Simulation summary

Compound	Symmetry	System	Theory	Remark	Surface formation energy [J m-2]
Al8Si	I4/mmm	(101) surface, 7.2 Å film	PET-OMat-S (machine-learned potential)	-	0.90
Ca3Y	P4/nmm, #129	(001) surface, 21.5-Å-thick slab	hybrid DFT (HSE06)	doubtful: it includes the strain energy of another functional's geometry	0.46
PbCd3Se2Te2	Amm2	(010) surface, 15.1 Å film	DFT (r2SCAN)	-	0.17
ScIrO4	P21/c, #14	(001) surface, 3.5-Å-thick slab	optPBE-vdW	doubtful: it includes the strain energy of another functional's geometry	1.27
Hg2Zn3S4Se	I-4m2, #119	(100) surface, 7.9-Å-thick slab	vdW-DF3-opt1	doubtful: it includes the strain energy of another functional's geometry	0.46
Ra2PbTeO6	Fm-3m, #225	(110) surface, 6.2-Å-thick slab	DFT (r2SCAN)	-	0.56
Mg4CuZn	I422	(100) surface, 6.5 Å film	DFT (r2SCAN)	-	1.05
FeRhAl2	P4/mmm, #123	(110) surface, 6.2-Å-thick slab	MACE-MPA-0 (machine-learned potential)	-	1.94
RhPt8Al2	C2/m, #12	(001) surface, 11.8-Å-thick slab	WC	doubtful: it includes the strain energy of another functional's geometry	2.20
AuSn4	I41/a, #88	(110) surface, 8.8-Å-thick slab	BEEF-vdW	doubtful: it includes the strain energy of another functional's geometry	0.40
Cs2RbAsF6	Fm-3m, #225	(110) surface, 10.0-Å-thick slab	r²SCAN-L	doubtful: it includes the strain energy of another functional's geometry	0.31
RbMgCrBr6	P312	(11-20) surface, 13.3 Å film	optPBE-vdW	doubtful: it includes the strain energy of another functional's geometry	0.29
VNiGe	Pnma, #62	(001) surface, 10.5-Å-thick slab	DFT (r2SCAN)	-	2.16
Pd4Au3In2	C2/m	(001) surface, 8.3 Å film	r²SCAN+rVV10	doubtful: it includes the strain energy of another functional's geometry	1.53
NbNi3	Pmmn	(001) surface, 9.0 Å film	hybrid DFT (HSE06)	doubtful: it includes the strain energy of another functional's geometry	2.65
CaGa2Al	Pnma, #62	(001) surface, 16.7-Å-thick slab	hybrid DFT (HSE06)	doubtful: it includes the strain energy of another functional's geometry	0.92
BaSr5O6	C2/m, #12	(010) surface, 11.0-Å-thick slab	rigid-ion Morse (force field)	-	1.13
Sr2HfBiO6	P21/c, #14	(010) surface, 11.9-Å-thick slab	hybrid DFT (HSE06)	doubtful: it includes the strain energy of another functional's geometry	0.46
Ge3O4	Pbam, #55	(010) surface, 16.7-Å-thick slab	DFT (r2SCAN)	-	0.43
PdZrAs2	P4/nmm, #129	(101) surface, 14.2-Å-thick slab	r²SCAN+SOC	doubtful: it includes the strain energy of another functional's geometry	1.17
Hf4TiN4	I4/m, #87	(001) surface, 6.8-Å-thick slab	DFT (PBEsol)	-	1.76
CaIrSn3	I4mm, #107	(100) surface, 9.5-Å-thick slab	DFT (r2SCAN)	-	0.66
cubic zinc dioxide	-	(110) surface, 5.2-Å-thick slab	DFT (r2SCAN)	-	1.52
HgP2	P63/mmc, #194	(11-20) surface, 4.9-Å-thick slab	DFT (PBEsol)	-	0.43
CoAl12	Im-3, #204	(001) surface, 11.1-Å-thick slab	EAM (force field)	-	1.19
Ta3Nb4Mn	P4/mmm, #123	(110) surface, 9.1-Å-thick slab	DFT (PBEsol)	-	2.48
Y2Ni6B	Fm-3m, #225	(111) surface, 4.5-Å-thick slab	hybrid DFT (HSE06)	doubtful: it includes the strain energy of another functional's geometry	1.40
Zr2Ni2In	Cmmm	(110) surface, 11.3 Å film	DFT (PBEsol)	-	2.09
Ga6SbAs5	P31m, #157	(10-10) surface, 12.1-Å-thick slab	DFT (PBEsol)	-	0.59
PdAu2Al6	Immm	(100) surface, 4.2 Å film	PET-OMat-S (machine-learned potential)	-	1.12
silver iron oxide (AgFeO2)	C2/c, #15	(001) surface, 9.9-Å-thick slab	DFT (r2SCAN)	doubtful: it includes the strain energy of another functional's geometry	0.34
Ti3MoCo2	P4/mmm, #123	(101) surface, 5.7-Å-thick slab	r²SCAN+rVV10	-	3.01